RbSb3Se5 (Pnma) was studied in r2SCAN+rVV10, where its net magnetization equals 0.0 μ_B/atom.